{"formula": "4H-silicon carbide", "case": "palladium dopant on a silicon site (PdSi), Si(h) site, total magnetization 1 μ_B (q = +1) and 2 μ_B (q = 0)", "xc": "HISS + one-dimensional multiphonon theory with HSE06 coupling", "remark": "from an extrapolated curve; other routes probably dominate; such values missed their lab check badly, and real capture can be far faster", "direct NMP hole capture cross section, 300 K, charge state 0 [cm²]": 3.9e-18}
{"formula": "an adlayer of CO on Mo(111)", "case": "1.2 nm² cell", "xc": "rev-vdW-DF2", "work function at an adsorbate density of 14.1 nm⁻² [eV]": 6.08, "q_Bader per adsorbate (average, 14.1 nm⁻²) [e]": -0.54}
{"formula": "the gas-phase ion-pair formation e⁻ + GaMePh → GaPh⁺ + CH3⁻ + e⁻", "xc": "ωB97M-V//ωB97X-D3(BJ)", "remark": "not checked against measurements", "thermochemical threshold at 0 K [eV]": 8.97}
{"formula": "an O vacancy in amorphous In-Ga-Zn oxide (In:Ga:Zn = 5:1:3)", "case": "mean over samples", "xc": "r²SCAN + transition-state theory", "remark": "a learned potential made the glass; not checked against measurements", "log10 D (cm²/s) at 100 °C, q = +2": -19.7, "log10 D (cm²/s) at 200 °C, q = +2": -15.9, "log10 D (cm²/s) at 300 °C, q = +2": -13.4, "log10 D (cm²/s) at 400 °C, q = +2": -11.7}
{"formula": "ferroelectric Pca2_1 Hf0.5Zr0.5O2(001) film sandwiched between Mo(110) electrodes under short-circuit conditions", "case": "8 cation planes thick, ordered alloy, bcc Mo strained to fit the film, abrupt single-domain model, polarization counted from cubic fluorite, with Nb in place of all the outermost cations and 1/2 O added for each outermost cation at its top interface", "xc": "PBEsol on r²SCAN+rVV10 geometries", "remark": "not checked against measurements", "difference in average electron barrier height of the two interfaces (polarization up minus down) [eV]": -0.10, "[E(P↑) − E(P↓)]/A [J/m^2]": -0.64}
{"formula": "wurtzite GaN", "sg": "P63mc", "case": "Co on Ga's site, with the pure elements as reservoirs", "xc": "rev-vdW-DF2 with HSE06 band edges", "remark": "not checked against measurements", "defect formation energy E^f for a mid-gap Fermi level [eV]": 3.08, "q minimizing the formation energy E_f(q) at E_F = E_g/2 above the VBM [e]": 0.00}
{"formula": "surface reaction CCHCHC_ads → CHCHC_ads + C_ads over Ru(10-11)", "xc": "rev-vdW-DF2", "remark": "this method missed its lab check", "forward activation barrier from the adsorbed reactant [eV]": 1.40}
{"formula": "gas-phase dissociative ionization e⁻ + Ti(vinyl)Cl3 → Ti(vinyl)Cl2 + Cl⁺ + 2 e⁻", "xc": "PBE0-D3(BJ)//ωB97X-D3(BJ)", "remark": "not checked against measurements", "thermochemical threshold at 0 K [eV]": 16.94}
{"formula": "monoclinic hafnia", "case": "nitrogen-nitrogen pair (NO–NO), charge +2, spin 1, on the O site with 3 Hf at a mean 2.08 Å and the O site with 3 Hf at a mean 2.08 Å, about C1 symmetry, nucleus: O with 4 Hf at 2.15 to 2.25 Å, 2.84 Å from the atom with the most spin", "xc": "r²SCAN on HSE06 geometries", "remark": "the sign means little, as η is near 1", "e²qQ/h for ¹⁷O [MHz]": -0.72}
{"formula": "Al(N(CH3)3)* → Al* + N(CH3)3* on the Ir(111) surface", "xc": "optB88-vdW//rev-vdW-DF2", "remark": "this method puts whole depositions too far uphill", "reaction energy with each species adsorbed separately [eV]": 0.44}
{"formula": "amorphous indium gallium oxide with an atomic In:Ga ratio of 1:2", "case": "Ga atom (bonded to 5 O; 3.79 Å from the defect) at interstitial H (charge -1; as H on metal; nearest metals Ga at 1.5 Å, In at 3.0 Å, In at 3.0 Å, Ga at 3.1 Å and Ga at 3.2 Å)", "xc": "DFT (r2SCAN)", "remark": "not checked against measurements; a learned potential made the glass; usually not the lowest form at this charge; without the cell's charged background, about 0.2 eV higher per unit of positive charge; with the core hole its sign may differ", "ΔE_B(Ga 1s, initial state) with respect to the pristine-film Ga average [eV]": -0.34, "initial-state chemical shift of the Ga 1s XPS binding energy from the same atom's defect-free value [eV]": -0.10}
{"formula": "low-density a-InGaZnO4 model with ρ = 4.75 g·cm⁻³", "case": "O atom (bonded to 2 In and 1 Zn; 2.62 Å from the defect) at interstitial H (charge +1; as a hydroxyl; nearest metals In at 2.6 Å, In at 2.6 Å, Ga at 2.8 Å, Zn at 3.4 Å and In at 3.5 Å)", "xc": "HSE06 on r²SCAN geometries", "remark": "such values missed their lab check; a learned potential made the glass", "C_Q (e²qQ/h) of ¹⁷O [MHz]": 3.49}
{"formula": "α-cristobalite SiO2(101) with a single-silanol density of 4.9 × 10^14 cm⁻²", "case": "etch step (*O)3Si(OH) + HF(g) + HF(g) → (*O)2SiF(OH) + *OH + HF(g) (HF breaking the Si-O back bond, with a second HF as the proton's relay), 1.63 nm² supercell", "xc": "r²SCAN+rVV10", "atomic charge of the reacting Si atom at the transition state from Bader analysis [e]": 3.35, "atomic charge of the reacting O atom at the transition state from Bader analysis [e]": -1.57}
{"formula": "gas-phase bond fission of HfOI2 yielding HfI2 + O", "xc": "r²SCAN-D4//ωB97X-D3(BJ)", "remark": "not checked against measurements", "dissociation energy at 0 K [eV]": 7.65}
{"formula": "hexagonal ZrPt3", "case": "r²SCAN geometry", "xc": "PBEsol + Boltzmann transport with a constant relaxation time", "remark": "the same calculation in r2SCAN missed its lab check on Hall coefficients for a constant mean free path; a component's sign depends on the scattering that is assumed; so anisotropic that a polycrystal's value can lie far from the mean", "ordinary Hall coefficient for B ∥ a and ω_cτ ≪ 1 at 295 K (R_H < 0 for electrons) [×10⁻¹⁰ m³/C]": 28.9, "ordinary weak-field Hall coefficient at 295 K with the field along the c axis (negative for electron-like carriers) [×10⁻¹⁰ m³/C]": 78.8, "orientationally averaged weak-field ordinary Hall coefficient at 295 K [×10⁻¹⁰ m³/C]": 45.6}
{"formula": "gaseous SeBr", "case": "name: selenium monobromide", "xc": "B2GP-PLYP-D3(BJ)//ωB97X-D3(BJ)", "remark": "not checked against measurements", "vertical IP [eV]": 9.10, "adiabatic IP [eV]": 9.05, "EA_v [eV]": 2.26, "adiabatic EA [eV]": 2.39, "vertical detachment energy of the anion [eV]": 2.45}
{"formula": "the aqueous cleavage of the Si-O bond of Si(OSiH3)2(OH)-OSiH3 (a cluster model of SiO2) by acetic acid", "case": "3 further explicit waters, etchant at 1 mol/L, associative path", "xc": "B3LYP-D4/C-PCM", "remark": "this method missed its lab check", "Gibbs free energy increase at 25 °C between the two points that define the ωB97M-V barrier [kJ/mol]": 79.5}
{"formula": "bare W(110)", "case": "reaction [C5H4N]* + Hf(OtBu)4 → OtBu* + [C5H4N]Hf(OtBu)3* (Hf(OtBu)4 = tetrakis(tert-butoxo)hafnium) at a full inhibitor layer of pyridine (bound by pyridine → C5H4N* + ½ H2; 4.7 per nm²), less one molecule per cell,, 1.48 nm² cell", "xc": "rev-vdW-DF2//r²SCAN+rVV10", "remark": "not checked against measurements; from a constrained structure, not a true saddle", "energy of the transition state with respect to the separated reactants [eV]": 3.15, "activation barrier from the adsorbed state [eV]": 4.28}
{"formula": "gas-phase reaction Sb(OEt)3 + H2O → Sb(OH)(OEt)2 + EtOH", "xc": "ωB97M-V//PBE0-D3(BJ)", "remark": "not checked against measurements", "heat of reaction at 298 K (ΔH, negative if exothermic) [kJ/mol]": 2.2, "reaction Gibbs free energy at 298 K and 1 bar [kJ/mol]": -5, "reaction Gibbs free energy at 500 K and 1 bar [kJ/mol]": -12, "reaction Gibbs free energy at 700 K and 1 bar [kJ/mol]": -19}
{"formula": "amorphous In-Ga-Zn-O (In:Ga:Zn = 5:1:6)", "case": "In atom (bonded to 5 O; 3.77 Å from the defect) at interstitial H (charge -1; as a hydroxyl; nearest metals In at 2.5 Å, In at 2.6 Å, Zn at 2.6 Å, Zn at 2.7 Å and In at 2.9 Å)", "xc": "DFT (r2SCAN)", "remark": "not checked against measurements; a learned potential made the glass; it may ionize in a larger cell; metals trap two of the electrons, and in HSE06 such forms are almost never as stable as charge +1; includes a lasting rearrangement of the glass; without the cell's charged background, about 0.2 eV higher per unit of positive charge; with the core hole its sign may differ", "ΔE_B(In 1s, initial state) with respect to the pristine-film In average [eV]": 0.30, "initial-state chemical shift of the In 1s XPS binding energy from the same atom's defect-free value [eV]": 0.09}
{"formula": "gaseous Pd(PF3)3", "case": "name: tris(trifluorophosphine)palladium", "xc": "ωB97M-V//ωB97X-D3(BJ)", "E(cation//cation) − E(cation//neutral) [eV]": -1.32, "ΔE_relax (anion, neutral geometry → anion geometry) [eV]": -0.35}
{"formula": "Ba–Pb pair (neutral atoms, isolated)", "case": "lowest electronic state identified", "xc": "scalar-relativistic r²SCAN", "energy of the HOMO with the atoms 0.9 Å apart [eV]": -2.99, "energy of the HOMO with the atoms 1 Å apart [eV]": -3.14, "energy of the HOMO with the atoms 1.1 Å apart [eV]": -3.48, "energy of the HOMO with the atoms 1.2 Å apart [eV]": -3.67, "energy of the HOMO with the atoms 1.3 Å apart [eV]": -3.74, "energy of the HOMO with the atoms 1.4 Å apart [eV]": -3.72}
{"formula": "Ga2O3 with an amorphous structure", "case": "O atom (bonded to 3 Ga; 3.11 Å from the defect) at an O vacancy holding two H (charge +2; as one H on metal and a hydroxyl; the missing O was bonded to 3 Ga; nearest metals Ga at 1.8 Å, Ga at 1.8 Å, Ga at 2.6 Å, Ga at 3.1 Å and Ga at 3.5 Å)", "xc": "HSE06 on r²SCAN geometries", "remark": "such values missed their lab check; a learned potential made the glass", "C_Q (e²qQ/h) of ¹⁷O [MHz]": 5.49}
{"formula": "amorphous Si3N4 with surface densities of 4.3 NH2 and 4.3 NH per nm²", "case": "tetrakis(dimethylamido)hafnium adsorbed on a full inhibitor layer of acetic acid (bound by AcOH + NH2* → C2H3O2* + NH3; 4.3 per nm²), supercell area 1.16 nm², p_gas = 10 Pa", "xc": "transition-state theory on rev-vdW-DF2//r²SCAN+rVV10", "remark": "not checked against measurements; one patch of a glass that a learned potential made; the slab has a lower form; with estimated vibrations", "lg θ_eq for molecular adsorption at 250 °C, with no reactions considered": -9.4}